Al4P3As in Pm; GGA-PBEsol (remark: doubtful); harmonic average of the effective mass of holes over crystal directions 0.331 m_e